| crystal | space group | system | observed | theory | result |
|---|---|---|---|---|---|
| MgV2O6 | C2/m, no. 12 | under 2.5 GPa | - | GGA-PBE | lowest ω_opt(Γ) (< 0 if imaginary) 107.7 cm⁻¹; mean clamped-ion dielectric constant 4.196; long-wavelength index of refraction (isotropic average) 2.049 |
| ordered Sc0.6In0.4N | I4/mmm, no. 139 | biaxial ε_∥ = +1.5%, (001) plane | - | r2SCAN+D3(BJ) | lowest ω_opt(Γ) (< 0 if imaginary) 110.0 cm⁻¹ |
| CaF2-type CoSi2 | - | - | - | AM05 | lowest ω_opt(Γ) (< 0 if imaginary) 346.3 cm⁻¹ |
| ordered SnS0.5Se0.5 | R-3m, no. 166 | cell parameters taken from Pb2SSe | - | PET-OMat-S (machine-learned potential) | lowest ω_opt(Γ) (< 0 if imaginary) -80.94 cm⁻¹ |
| zinc-blende CuCl | F-43m, no. 216 | biaxial ε_∥ = -1.5%, (110) plane | - | CHGNet 0.3.0+D3(BJ) (machine-learned potential) | lowest ω_opt(Γ) (< 0 if imaginary) 154.4 cm⁻¹ |
| CSi9 | R3m, no. 160 | - | - | PET-OMAD-S (machine-learned potential) | lowest ω_opt(Γ) (< 0 if imaginary) 75.02 cm⁻¹ |
| TiSi | Cmmm, no. 65 | biaxial ε_∥ = -1.5%, (001) plane | - | r²SCAN | lowest ω_opt(Γ) (< 0 if imaginary) 152.1 cm⁻¹ |
| Sn2TaGeO8 | Pmm2, no. 25 | - | - | SevenNet-l3i5 (machine-learned potential) | lowest ω_opt(Γ) (< 0 if imaginary) -68.85 cm⁻¹ |
| cubic InN | - | biaxial ε_∥ = +1%, (111) plane | - | GFN1-xTB (tight binding) | lowest ω_opt(Γ) (< 0 if imaginary) 418.2 cm⁻¹ |
| HfGeO4 | Cmmm | +1.8% shear strain between [001] and [100] | - | BLYP | lowest ω_opt(Γ) (< 0 if imaginary) 136.8 cm⁻¹ |
| CsLaS2 | R-3m | +3% biaxial strain in the (0001) plane | - | PET-OMAD-S (machine-learned potential) | lowest ω_opt(Γ) (< 0 if imaginary) 54.66 cm⁻¹ |
| Al4TeSeS2 | P3m1, no. 156 | biaxial ε_∥ = +1.5%, (0001) plane | - | SevenNet-l3i5+D3(BJ) (machine-learned potential) | lowest ω_opt(Γ) (< 0 if imaginary) 21.80 cm⁻¹ |
| HfSiO4 | I-4m2 | +0.75% biaxial strain in the (001) plane | unstrained HfSiO4 (phase not stated): electronic permittivity 3.8 | LDA | lowest ω_opt(Γ) (< 0 if imaginary) 160.8 cm⁻¹; mean clamped-ion dielectric constant 3.884; long-wavelength index of refraction (isotropic average) 1.971; signed birefringence (n_ε − n_ω) 0.035 |
| MgZn3S4 | P3m1 | +1% biaxial strain in the (0001) plane | - | MACE-MPA-0+D3(BJ) (machine-learned potential) | lowest ω_opt(Γ) (< 0 if imaginary) 50.23 cm⁻¹ |
| Mg2Cd2CaZnSe6 | Cm, no. 8 | - | - | r²SCAN | lowest ω_opt(Γ) (< 0 if imaginary) 32.34 cm⁻¹; mean clamped-ion dielectric constant 5.095; long-wavelength index of refraction (isotropic average) 2.257 |
| BeLa2Sb2Te | P-6m2, no. 187 | - | - | GGA-PBE | lowest ω_opt(Γ) (< 0 if imaginary) 20.93 cm⁻¹ |